DFT results

Formula, Functional, Field at which the electron impact ionization coefficient reaches 10⁴ cm⁻¹ [MV/cm]
20-micron zincblende BP film with a doping level of 3 x 10^15 cm^-3, "PBE bands corrected to HSE06 with PBE electron-phonon scattering, in an energy-diffusion equation", 0.963